MACE-MPA-0 (machine-learned potential) run on PtSrO₃ [No. 74], -1% biaxial strain in the (100) plane finished: volume = 13 Å³/atom
r2SCAN+D3(BJ) run on Hf2PtSe3STe2 [Cm] finished: mean distance from Se to its 3 nearest neighbours = 2.630 Å, mean distance from S to its 3 nearest neighbours = 2.454 Å
DFT (PBEsol) run on ordered ZrSe₀.₇₅S₀.₂₅ [No. 107] finished: energy of formation = -1.4 eV/atom
rVV10 run on PdGeS₂Se [No. 12] finished: bulk modulus = 30 GPa
DFT (PBEsol) run on ordered AgGaTe₀.₅S₁.₅ [No. 5] finished: hole mass (harmonic mean over directions) = 0.247 m_e, shear modulus (Hill average) = 19.20 GPa, Young's modulus (Hill average) = 52.32 GPa, highest zone-centre vibration of the computed cell = 336.8 cm⁻¹, energy of mixing from AgGaS2 and AgGaTe2 in the I-42d structure = 24.53 meV/atom, Poisson's ratio (Hill average) = 0.362
rigid-ion Morse (force field) run on ordered Ge₀.₂₅Si₀.₇₅O₂ [No. 12] finished: volume = 9 Å³/atom
OFR2 run on AlGa3TiO8 [Cm] finished: calculated band gap = 2.7 eV
HSE06 hybrid DFT run on NiLaSb [No. 216], on the lattice of LuNiSb finished: calculated smallest direct gap = 1.147 eV, largest spin moment on one atom = 0.000 μB
HSE06 hybrid DFT run on NiTiZr [No. 129], on the lattice of ZrTiPd (remark: without LO-TO splitting) finished: top optical phonon = 271 cm-1
DFT (PBEsol) run on Au₂IrCd₃ [No. 123] (remark: doubtful: it relaxed to a cell whose proportions differ from the given one's by over 8%; without LO-TO splitting) finished: top optical phonon = 178 cm-1
AM05 run on Cu2Sb-type AlMnGe, -1% uniaxial strain along [001] finished: density of states within about 0.2 eV of the Fermi level = 0.503 states/eV per atom, spin polarisation near the Fermi level = -6.37 %, largest spin moment on one atom = 2.112 μB; vs lab value: unstrained AlMnGe (Cu2Sb type, P4/nmm): ordered moment = 1.7 μB (for Mn, M(I) site)
SevenNet-l3i5 (machine-learned potential) run on BaLaNi2As2 [P-3m1] finished: bulk modulus = 75 GPa